DFT results

When the ligand transfer F* + Al(NMe2)3 → NMe2* + AlF(NMe2)2, which hands NMe2 to the added Al atom (originally bonded to 5 F) on α-AlF3(01-12) with one added AlF3 unit (1.92 nm² cell) is calculated with r²SCAN+rVV10 (remark: the product has a lower form), the d(N–Al) of the new bond in the product is 1.75 Å.